DFT results

compound  space group  case  method  result
Pb2SbTaO6  P4/mmm  -  PW91  density of states within about 0.2 eV of the Fermi energy 0.179 states/eV per atom
CuAu2Co  C2/m  biaxially strained by +2% in the (100) plane  r2SCAN  density of states within about 0.2 eV of the Fermi energy 0.518 states/eV per atom; average vF 4.805 10⁵ m/s; spin polarization near the Fermi level -48.01 %; highest spin moment of any atom 2.098 μ_B
NaInO  P4/mmm  -  PBE  density of states within about 0.2 eV of the Fermi energy 0.220 states/eV per atom; average vF 5.291 10⁵ m/s
Co2TiZrSi4  Pm  -  PBE  density of states within about 0.2 eV of the Fermi energy 0.509 states/eV per atom
PtZrHfSe6  P3m1  -  r2SCAN  density of states within about 0.2 eV of the Fermi energy 0.069 states/eV per atom
InLiOTe  Pmm2  -  LDA  density of states within about 0.2 eV of the Fermi energy 0.233 states/eV per atom; average vF 4.661 10⁵ m/s; G_Hill 13.14 GPa; Young's modulus (Voigt–Reuss–Hill average) 35.54 GPa; ν_VRH 0.352; polycrystalline longitudinal sound velocity 3.240 km/s
AlBNAs  Pmm2  -  revPBE  density of states within about 0.2 eV of the Fermi energy 0.203 states/eV per atom; average vF 8.208 10⁵ m/s
CoRu3Mo3  R3m  biaxially strained by -1.5% in the (0001) plane  PBEsol  density of states within about 0.2 eV of the Fermi energy 1.106 states/eV per atom; spin polarization near the Fermi level -9.84 %; highest spin moment of any atom 0.733 μ_B; E_strained − E_unstrained 11.75 meV/atom; mean biaxial stress (tension positive) -9.561 GPa